Computed values

Q: What does Boltzmann equation in r²SCAN+rVV10 give for Ga4GeAs2Se in I-42m, no. 121?
A: The coherence fraction κC/(κP + κC) at 300 K from r2SCAN BTE calculations is 1.31 %, the ratio of κL in the most conductive direction to that in the least conductive at 300 K (Boltzmann transport, r²SCAN) is 1.13, the lattice contribution to the thermal conductivity along the least conducting axis at 300 K, calculated by solving the BTE with the r²SCAN functional is 15.57 W/(m·K), the ⟨Γ/ω⟩ (phonon BTE, r2SCAN, 300 K) is 0.69 % and the average lattice thermal conductivity at 300 K from the Boltzmann transport equation with r2SCAN is 16.87 W/(m·K).

Q: What does r2SCAN give for Zr4NiZn in P4/mmm, no. 123?
A: The net magnetization is 0.00 Bohr magnetons per atom.

Task: estimate the r²SCAN+rVV10 result for the (100) face of MgCd2Te3 in Imm2, no. 44.
Answer: γ_surf 0.37 J/m²

Task: estimate the r²SCAN+rVV10 result for Ba2Mn2As2O in P63/mmc, no. 194.
Answer: E_form -1.48 eV atom⁻¹

Task: estimate the r2SCAN result for Mn3Co4Al in I4/mmm, no. 139.
Answer: net magnetization 1.50 Bohr magnetons per atom

Task: estimate the r2SCAN result for CuRuO4 in Cmmm, no. 65.
Answer: shear modulus of elasticity 88 GPa and Young's modulus (Y) 230 GPa

Q: What does r2SCAN give for Nb4Fe4Si7 in I4/mmm?
A: The mass per unit volume is 6.63 g/cm3, the energy above the convex hull of competing phases is -25 meV/atom, the atomization energy per atom is 5.67 eV atom⁻¹ and the density of states at the Fermi energy is 0.50 per eV per atom.

Task: estimate the r2SCAN result for the (0001) face of CsK2Ho(PO4)2 in P-3m1, no. 164.
Answer: γ_surf 0.35 J/m²

Task: estimate the r2SCAN result for the (111) face of TiMoB2 in Amm2, no. 38.
Answer: γ_surf 3.21 J/m²

Task: estimate the DD-r²SCANH with spin-orbit coupling result for Cu2CdSiTe2S2 in Fmm2.
Answer: calculated energy band gap 1.23 eV

Q: What does HSE06+D3 give for Bi2SbTe3 in P-3m1?
A: The net magnetization is 0.00 Bohr magnetons per atom.

Task: estimate the r2SCAN result for ScInTe3 in Cmc21.
Answer: bulk modulus B0 19 GPa

Q: What does r2SCAN give for the (110) face of Ag2ZnGeTeS3 in Cm, no. 8?
A: The γ_surf is 0.37 J/m².

Q: What does HSE06 give for Cd4ZnTe5 in I-4 (temperature: 300)?
A: The BTE-calculated κ_latt in the direction of easiest heat flow at 300 K (DFT-HSE06) is 5.31 W/(m·K), the HSE06-BTE average κ_lat at 300 K with no isotope scattering is 5.24 W/(m·K), the Γ_4ph/Γ_total of heat-carrying phonons (HSE06, 300 K) is 18.2 %, the phonon mean-free-path at a normalised accumulated thermal conductivity of 0.5 at 300 K (Peierls–Boltzmann equation, HSE06) is 209.7 nm, the lattice thermal conductivity along the a axis at 300 K from the Boltzmann transport equation with HSE06 is 5.31 W/(m·K) and the κph,b (300 K, HSE06 BTE) is 5.31 W/(m·K).

Task: estimate the r2SCAN result for ZrNb5C5 in C2/m.
Answer: net magnetization 0.00 Bohr magnetons per atom

Task: estimate the PBEsol result for the (210) face of cherepanovite (rhodium monoarsenide).
Answer: γ_surf 1.06 J/m²

Task: estimate the r2SCAN result for Cu2ZnSnSe2S2 in Fmm2, no. 42.
Answer: average volume per atom 21.4 Å³ per atom

Q: What does r²SCAN+rVV10 give for the (001) surface of LaBi5O9 in Cm (remark: perhaps lowered by a distortion)?
A: The γ_surf is 0.44 J/m².

Task: estimate the r²SCAN+U result for TiSn2O4 in P42/mbc, no. 135.
Answer: net magnetization 0.00 Bohr magnetons per atom

Q: What does r2SCAN give for Ca3ScSi8 in P-4m2?
A: The E_form is -0.38 eV atom⁻¹.

Task: estimate the r²SCAN+U result for Ni2Ge3O8 in C2/m, no. 12.
Answer: average volume per atom 10.2 Å³ per atom

Q: What does r2SCAN give for Nb3Mo3SnGe in R3, no. 146?
A: The net magnetization is 0.00 Bohr magnetons per atom.

Task: estimate the r²SCAN+D4 result for 1T-ZrTe2 in P-3m1.
Answer: shear modulus of elasticity 18 GPa and Young's modulus (Y) 43 GPa

Q: What does r2SCAN give for ScPdZn in Pnma?
A: The mass per unit volume is 7.05 g/cm3, the energy above the convex hull of competing phases is 16 meV/atom, the atomization energy per atom is 3.92 eV atom⁻¹ and the density of states at the Fermi energy is 0.41 per eV per atom.